DFT results

Crystal, Case, Theory, Remark, Result
"SnSe2 under ZrSSe (S-Zr-Se from the bottom), AbC BaC-stacked bilayer", "sites labeled bottom to top, uppercase for anions and lowercase for cations, strained to the same lattice parameter", rev-vdW-DF2, not checked against measurements, VB edge position relative to E_vac on the upper side -6.093 eV; conduction band edge with respect to the vacuum level above the slab -5.485 eV
bilayer of GaSe-type Ga2SeTe (Se-Ga-Ga-Te from the bottom) in AbbA BccB stacking, "stacking notation starts at the bottom, capitals mark anions", rev-vdW-DF2 with spin-orbit coupling, not checked against measurements, "absolute Γ-point VBM position (referenced to the vacuum above) -4.726 eV; layer-projected weight of the valence band maximum (VBM) on layer 1 from the bottom 100 %; layer-projected weight of the valence band maximum (VBM) on layer 2 from the bottom 0.00 %; vacuum-aligned CBM at the Gamma point (top-side vacuum reference) -4.151 eV; layer-resolved CBM weight (layer 1, numbered bottom to top) 24 %; layer-resolved CBM weight (layer 2, numbered bottom to top) 76 %"
bilayer of H-WSeTe (Se-W-Te from the bottom) in AbA BcB stacking, "stacking notation starts at the bottom, capitals mark anions", LDA, not checked against measurements, VB edge position relative to E_vac on the upper side -4.414 eV; conduction band edge with respect to the vacuum level above the slab -3.434 eV
bilayer of boron phosphide on WSSe (S-W-Se from the bottom) in AbA Bc stacking, "sites labeled bottom to top, uppercase for anions and lowercase for cations, strained to the same lattice parameter", r2SCAN+rVV10, not checked against measurements, "VBM at K relative to the vacuum level above -5.251 eV; layer-projected weight of the valence band maximum (VBM) on layer 1 from the bottom 98 %; layer-projected weight of the valence band maximum (VBM) on layer 2 from the bottom 2 %; E_CBM(K) − E_vac (top side) -4.280 eV; layer-resolved CBM weight (layer 1, numbered bottom to top) 10 %; layer-resolved CBM weight (layer 2, numbered bottom to top) 90 %"
bilayer of PtSSe (Se-Pt-S from the bottom) on PtSSe (S-Pt-Se from the bottom) in AbC AbC stacking, "stacking notation starts at the bottom, capitals mark anions", rev-vdW-DF2 with spin-orbit coupling, not checked against measurements, "vacuum-aligned VBM (upper-side vacuum as zero, at 0.24 of the Γ-to-K path) -6.061 eV; layer-projected weight of the valence band maximum (VBM) on layer 1 from the bottom 50 %; layer-projected weight of the valence band maximum (VBM) on layer 2 from the bottom 50 %; energy of the conduction band bottom at 0.52 of the Γ-to-M distance, measured from the vacuum level above -5.269 eV; layer-resolved CBM weight (layer 1, numbered bottom to top) 50 %; layer-resolved CBM weight (layer 2, numbered bottom to top) 50 %"
an α-In2Se3-type monolayer of AlGaSe3 (Se-Al-Se-Ga-Se from the bottom), "the polar form is the one with its fourfold metal below, in the reversed form with its fourfold metal above, on the polar form's lattice", LDA, not checked against measurements, VB edge position relative to E_vac on the upper side -4.994 eV; conduction band edge with respect to the vacuum level above the slab -3.844 eV
single-layer HfS2 capped with an oppositely oriented MgCl2 monolayer in the AbC AcB arrangement, "sites labeled bottom to top, uppercase for anions and lowercase for cations, strained to the same lattice parameter", HSE06 on r2SCAN+rVV10 geometries, not checked against measurements, "absolute Γ-point VBM position (referenced to the vacuum above) -6.956 eV; layer-projected weight of the valence band maximum (VBM) on layer 1 from the bottom 100 %; layer-projected weight of the valence band maximum (VBM) on layer 2 from the bottom 0.00 %; E_CBM at M w.r.t. the vacuum above the top surface -4.882 eV; layer-resolved CBM weight (layer 1, numbered bottom to top) 100 %; layer-resolved CBM weight (layer 2, numbered bottom to top) 0.00 %"
bilayer of H-WSTe (S-W-Te from the bottom) on H-WSTe (Te-W-S from the bottom) in AbA CbC stacking, "stacking notation starts at the bottom, capitals mark anions", rev-vdW-DF2 with spin-orbit coupling, not checked against measurements, "absolute Γ-point VBM position (referenced to the vacuum above) -3.742 eV; layer-projected weight of the valence band maximum (VBM) on layer 1 from the bottom 50 %; layer-projected weight of the valence band maximum (VBM) on layer 2 from the bottom 50 %; conduction band minimum at 0.56 of the way along Γ–K relative to the top vacuum level -3.381 eV; layer-resolved CBM weight (layer 1, numbered bottom to top) 50 %; layer-resolved CBM weight (layer 2, numbered bottom to top) 50 %"
antiparallel bilayer of H-WTe2 on PtS2 in AbC BaB stacking, "sites labeled bottom to top, uppercase for anions and lowercase for cations, strained to the same lattice parameter", HSE06 on r2SCAN+rVV10 geometries, not checked against measurements, "VBM at K relative to the vacuum level above -4.988 eV; layer-projected weight of the valence band maximum (VBM) on layer 1 from the bottom 1 %; layer-projected weight of the valence band maximum (VBM) on layer 2 from the bottom 99 %; energy of the conduction band bottom at 0.46 of the Γ-to-M distance, measured from the vacuum level above -4.221 eV; layer-resolved CBM weight (layer 1, numbered bottom to top) 94 %; layer-resolved CBM weight (layer 2, numbered bottom to top) 6 %"
bilayer of α-In2Se3-type In2Te3 (fourfold side down) on α-In2Se3-type In2Te3 (fourfold side up) in AcBbA BaAcB stacking, "stacking notation starts at the bottom, capitals mark anions", HSE06 on r2SCAN+rVV10 geometries, not checked against measurements, "valence band edge relative to the vacuum level above the top surface (at 0.29 of the distance from Γ to M) -5.967 eV; layer-projected weight of the valence band maximum (VBM) on layer 1 from the bottom 50 %; layer-projected weight of the valence band maximum (VBM) on layer 2 from the bottom 50 %; vacuum-aligned CBM at the Gamma point (top-side vacuum reference) -4.906 eV; layer-resolved CBM weight (layer 1, numbered bottom to top) 50 %; layer-resolved CBM weight (layer 2, numbered bottom to top) 50 %"
bilayer of GaSe-type GaInTe2 (Te-Ga-In-Te from the bottom) on GaSe-type GaInTe2 (Te-In-Ga-Te from the bottom) in AbbA CbbC stacking, "stacking notation starts at the bottom, capitals mark anions", HSE06 on r2SCAN+rVV10 geometries, not checked against measurements, "vacuum-aligned VBM (upper-side vacuum as zero, at 0.12 of the Γ-to-K path) -5.413 eV; layer-projected weight of the valence band maximum (VBM) on layer 1 from the bottom 50 %; layer-projected weight of the valence band maximum (VBM) on layer 2 from the bottom 50 %; E_CBM at M w.r.t. the vacuum above the top surface -3.942 eV; layer-resolved CBM weight (layer 1, numbered bottom to top) 50 %; layer-resolved CBM weight (layer 2, numbered bottom to top) 50 %"